DFT results

Crystal	Case	Functional	Remark	Result
cleavage of the Si–Br bond in the Si(SiH3)3–Br cluster model of halogen-etched silicon by HF2⁻ in aqueous solution	1 M etchant, 4 more waters treated explicitly, associative channel	ωB97M-V/C-PCM//B3LYP-D4	this method missed its lab check; no saddle was found, so a constrained structure stands in for it	relative free energy of TS2 at 25 °C (Si-Br cleavage, separated reactants taken as zero) -15.6 kJ/mol
reaction GeH(GeH3)(OH)-GeH3 + NH2O⁻ (Ge-Ge cleavage, aqueous, Ge cluster model)	1 M etchant, 3 more waters treated explicitly, associative channel	PBE0-D3(BJ)/SMD//B3LYP-D4	this method missed its lab check; the vibrations don't confirm a saddle	Gibbs free energy ΔG at 25 °C of the second transition state, in which the Ge–Ge bond breaks, referenced to infinitely separated reactants 71.1 kJ/mol
attack of the F⁻ ion on Si(SiH3)3–Br (a cluster mimicking halogen-etched silicon) with Si–Br bond cleavage under aqueous conditions	1 M etchant, 3 more waters treated explicitly, associative channel	LC-ωPBE-D3(BJ)/SMD//B3LYP-D4	this method missed its lab check; no saddle was found, so a constrained structure stands in for it	relative free energy of TS2 at 25 °C (Si-Br cleavage, separated reactants taken as zero) -24.3 kJ/mol
Si–Si bond scission by OH⁻ in water for the silicon model cluster Si(SiH3)3–SiH3	1 M etchant, 3 more waters treated explicitly, associative channel	ωB97M-V/C-PCM//B3LYP-D4	this method missed its lab check; no saddle was found, so a constrained structure stands in for it; in ωB97M-V/SMD it lies below a neighboring minimum, so is no barrier from that side	Gibbs free energy ΔG at 25 °C of the second transition state, in which the Si–Si bond breaks, referenced to infinitely separated reactants 32.8 kJ/mol
the aqueous cleavage of the Si-Ge bond of SiH2(GeH3)-GeH3 (a cluster model of SiGe) by HF with H3O⁺	3 further explicit waters, etchant at 1 mol/L, its parts already together, associative path	PBE0-D3(BJ)/SMD//B3LYP-D4	this method missed its lab check; no saddle was found, so a constrained structure stands in for it; in ωB97M-V/SMD it lies below a neighboring minimum, so is no barrier from that side	relative free energy of TS2 at 25 °C (Si-Ge cleavage, separated reactants taken as zero) 140.5 kJ/mol
H3PO4-mediated Al–P bond scission in the AlP model cluster AlCl2(H2O)-PH2 in water	1 M etchant, 3 more waters treated explicitly, bond from the metal to the incoming group forms first	r2SCAN-D4/SMD//B3LYP-D4	this method missed its lab check; the vibrations don't confirm a saddle; includes the metal's uptake of water; the metal may hold too few waters	Gibbs free energy of TS2 (Al–O bond formation) relative to the separated reactants at 25 °C -42.7 kJ/mol
combined attack of H3PO4 and H3O⁺ on a Si(OSiH3)3-OH cluster representing SiO2 with Si–O bond rupture in aqueous medium	explicit solvation by 3 extra waters, 1 molar etchant in preassociated form, associative channel	r2SCAN-D4/SMD//B3LYP-D4	this method missed its lab check; in ωB97M-V/SMD it lies below a neighboring minimum, so is no barrier from that side	relative free energy of TS2 at 25 °C (Si-O cleavage, separated reactants taken as zero) 63.2 kJ/mol
NH3-aided breaking of the Si-H bond of SiH3-H by H2O under aqueous conditions	1 M etchant, 3 more waters treated explicitly, associative channel	PBE0-D3(BJ)/SMD//B3LYP-D4	this method missed its lab check; no saddle was found, so a constrained structure stands in for it	relative free energy of TS2 at 25 °C (Si-H cleavage, separated reactants taken as zero) 88.9 kJ/mol
the aqueous cleavage of the Ge-O bond of Ge(GeH3)3-OH (a cluster model of germanium) by acid hydrolysis with H3O⁺	3 further explicit waters, etchant at 1 mol/L, associative path	r2SCAN-D4/SMD//B3LYP-D4	this method missed its lab check; the vibrations don't confirm a saddle	ΔG(TS2, Ge–O cleavage + H transfer) vs. separated reactants at 25 °C 30.9 kJ/mol
HF-mediated Si–O bond scission in the SiO2 model cluster Si(OSiH3)2(OH)-OH in water	1 M etchant, 3 more waters treated explicitly, associative channel	PBE0-D3(BJ)/SMD//B3LYP-D4	this method missed its lab check	free energy of the second transition state (3 hydrogen transfers) with respect to the isolated reactants at 25 °C 49.6 kJ/mol; Gibbs energy ΔG at 25 °C of the third intermediate (an adduct) referenced to infinitely separated reactants 28.1 kJ/mol
Si–H oxidation in SiH(GeH3)(OH)–H (SiGe model cluster) by HO2⁻(aq)	1 M etchant, +3 explicit H2O, multi-step oxidation	ωB97M-V/C-PCM//B3LYP-D4	this method missed its lab check; probably too high, as this functional overestimates saddles with a long O-O bond	relative Gibbs energy of TS2 at 25 °C (forming H-O, breaking Si-H and O-O, transferring H, separated reactants = 0) 42.9 kJ/mol
the aqueous cleavage of the Ge-O bond of Ge(OH)3-OGe(OH)3 (a cluster model of GeO2) by HF2⁻	no further explicit waters, etchant at 1 mol/L, associative path	r2SCAN-D4/SMD//B3LYP-D4	this method missed its lab check; the vibrations don't confirm a saddle; with so few waters the separated reactants lie too high, so the etchant seems too reactive	ΔG(TS2, Ge–O cleavage + H transfer) vs. separated reactants at 25 °C 4.1 kJ/mol
rupture of the Ge–N bond of GeF3-NH2 (a molecular model of the oxidised surface of germanium nitride) by the OH⁻ anion in water	1 M etchant, 3 more waters treated explicitly, associative channel	r2SCAN-D4/SMD//B3LYP-D4	this method missed its lab check; in ωB97M-V/SMD it lies below a neighboring minimum, so is no barrier from that side	Gibbs free energy of TS2 (Ge–O bond formation) relative to the separated reactants at 25 °C -70.4 kJ/mol
NH3-assisted aqueous hydrolysis of the Si-Si bond of SiHF-Si on a cage edge, in a ten-atom silicon cluster model capped with H mimicking a (100) face	1 M etchant, 3 more waters treated explicitly, associative channel	LC-ωPBE-D3(BJ)/SMD//B3LYP-D4	this method missed its lab check; no saddle was found, so a constrained structure stands in for it	Gibbs free energy ΔG at 25 °C of the second transition state, in which the Si–Si bond breaks, referenced to infinitely separated reactants 46.8 kJ/mol
the aqueous cleavage of the Si-O bond of SiF3-OSi(OH)3 (a cluster model of SiO2) by water	6 further explicit waters, in pure water, associative path	LC-ωPBE-D3(BJ)/SMD//B3LYP-D4	this method missed its lab check; in ωB97M-V/SMD it lies below a neighboring minimum, so is no barrier from that side	ΔG(separated reactants → TS2) at 25 °C (H transfer) -11.5 kJ/mol
the aqueous cleavage of the Si-H bond of Si(SiH3)2(OH)-H (a cluster model of silicon) by water (helped by NH3)	3 further explicit waters, etchant at 1 mol/L, associative path	ωB97M-V/SMD//B3LYP-D4	this method missed its lab check; no saddle was found, so a constrained structure stands in for it	relative free energy of TS2 at 25 °C (Si-H cleavage, separated reactants taken as zero) 72.6 kJ/mol